Simulation summary

ZnZr₃ [Pm3̄m]
functional: DFT (r2SCAN)
lowest optical phonon frequency at Γ (imaginary shown as negative): 148.8 cm⁻¹

MnP-type PdSi [Pnma], -1% biaxial strain in the (001) plane
functional: TM
electronic density of states near the Fermi level (within about 0.2 eV): 0.295 states/eV per atom
ΔE vs. the undeformed cell: 1.872 meV atom⁻¹
mean biaxial stress (tension positive): -2.169 GPa

Sn₄Ga₂Co₂SrBa [Amm2]
functional: DFT (PBEsol)
remark: without LO-TO splitting
top zone-centre optical mode: 261 cm⁻¹

InAuZr [Cmcm]
functional: DFT (r2SCAN)
mean atomic volume: 20 Å³ per atom